Simulation summary

According to optB88-vdW, Hg2Zn [P-3m1] (remark: doubtful: it relaxed to a cell whose proportions differ from the given one's by over 8%) has a DOS near E_F (about ±0.2 eV) of 0.305 states/eV per atom and a mean Fermi speed of 11.91 10⁵ m/s.

At the rVV10 level, ordered TiS0.5SeTe0.5 [No. 156] shows a DOS near E_F (about ±0.2 eV) of 0.408 states/eV per atom.

According to vdW-DF-cx, HfAl5 [Cmmm] (+2% uniaxial strain along [001], other dimensions held) has a DOS near E_F (about ±0.2 eV) of 0.543 states/eV per atom, a strain energy of 2.829 meV per atom and a uniaxial stress (tension positive) of 2.623 GPa.

At the r2SCAN level, NbTaCo [Imma] (remark: doubtful: a missing or small moment may come from starting with too little spin, or none) shows a DOS near E_F (about ±0.2 eV) of 1.139 states/eV per atom.